Simulation summary

compound & space group & case & theory & remark & result \\
\hline
Hf2 S1 & P63/mmc & +1.5% shear strain between [0001] and [11-20] & r2SCAN+SOC & - & density of states within about 0.2 eV of the Fermi level 0.445 states/eV per atom \\
Ba1 Ir1 Pt1 Si2 & I-4m2 & on the lattice of BaPtIrGe2 & LDA & - & density of states within about 0.2 eV of the Fermi level 0.514 states/eV per atom \\
WMnFeZn & F-43m & - & r²SCAN & - & density of states within about 0.2 eV of the Fermi level 0.407 states/eV per atom; mean Fermi velocity 2.830 10⁵ m/s; spin polarisation near the Fermi level -6.07 %; largest spin moment on one atom 3.340 μB \\
Co1 Cu1 Ti1 & I4mm & - & r²SCAN & - & density of states within about 0.2 eV of the Fermi level 0.613 states/eV per atom; mean Fermi velocity 2.675 10⁵ m/s; spin polarisation near the Fermi level -45.25 %; largest spin moment on one atom 1.270 μB \\
GeSi7C2 & Imm2 & +1.5% shear strain between [010] and [001] & HSE06 & - & density of states within about 0.2 eV of the Fermi level 0.043 states/eV per atom; energy relative to the unstrained cell 1.226 meV/atom; shear stress 1.671 GPa \\
In5 P2 Sb3 & Immm & +2.25% shear strain between [100] and [001] & optB88-vdW & - & density of states within about 0.2 eV of the Fermi level 0.559 states/eV per atom \\
In2Cu2BiSb & P-4m2 & - & r²SCAN & doubtful: the k-mesh, or the interpolation on it, may be too coarse & density of states within about 0.2 eV of the Fermi level 0.469 states/eV per atom \\
Ag1 Au2 Co1 In2 & R3m & on the lattice of PdAu2AgIn2 & r²SCAN & - & density of states within about 0.2 eV of the Fermi level 0.576 states/eV per atom; spin polarisation near the Fermi level -43.10 %; largest spin moment on one atom 2.092 μB \\
Bi1 Hf1 Mg2 O6 & R3 & - & rMS-RPBEl & doubtful: the average over energy may be far from the value at the Fermi level itself, and can even change the other way & density of states within about 0.2 eV of the Fermi level 0.478 states/eV per atom \\
Co1 Ni1 Pd1 Si6 & P3m1 & - & LDA & - & density of states within about 0.2 eV of the Fermi level 0.215 states/eV per atom \\
CaSn2Bi2 & R-3m & -2% biaxial strain in the (10-10) plane & HSE06 & - & density of states within about 0.2 eV of the Fermi level 0.060 states/eV per atom; energy relative to the unstrained cell 5.630 meV/atom; mean in-plane stress, positive in tension -1.440 GPa \\
Ca2 Mo2 N1 O5 & P4/mmm & on the lattice of Sr2Mo2NO5 & LDA & - & density of states within about 0.2 eV of the Fermi level 0.250 states/eV per atom \\
Al2 Cr1 Ni1 & P4/mmm & - & MS0 & - & density of states within about 0.2 eV of the Fermi level 0.386 states/eV per atom; mean Fermi velocity 5.028 10⁵ m/s; spin polarisation near the Fermi level -31.45 %; largest spin moment on one atom 2.370 μB \\
P1 S1 Sb1 & P4/nmm & - & rev-vdW-DF2 & - & density of states within about 0.2 eV of the Fermi level 0.267 states/eV per atom \\
Au1 Ba1 Pb1 Zn2 & I4mm & - & v2-sregTM & - & density of states within about 0.2 eV of the Fermi level 0.416 states/eV per atom \\
Sc2NiAg & P4/mmm & - & TM & - & density of states within about 0.2 eV of the Fermi level 0.716 states/eV per atom; mean Fermi velocity 4.959 10⁵ m/s \\